Simulation summary

transition-state theory on ωB97M-V//r²SCAN+rVV10 gives the reaction O-H* + Ru(EtCp)(NC4H4) → O-Ru(NC4H4)* + EtCpH (Ru(EtCp)(NC4H4) = (ethylcyclopentadienyl)(pyrrolyl)ruthenium) on SiOCH model surface of methylated a-SiO$_2$ (2.8 Si-CH$_3$/nm², 1.4 OH/nm²) (surface cell area 1.45 nm², p = 10 Pa) (remark: r2SCAN+rVV10 missed its lab check on sticking probabilities; a lower path may exist; one patch of a glass that a learned potential made; the product can fall back, so it assumes a further step that takes 1 s; the slab may have a lower form; with estimated vibrations) a log10 of the net rate per site in s⁻¹, ignoring competing reactions (150 °C) of -22.5, a log10 of the net rate per site in s⁻¹, ignoring competing reactions (250 °C) of -19.9, a log10 of the net rate per site in s⁻¹, ignoring competing reactions (350 °C) of -16.4 and a log10 of the net rate per site in s⁻¹, ignoring competing reactions (450 °C) of -13.9.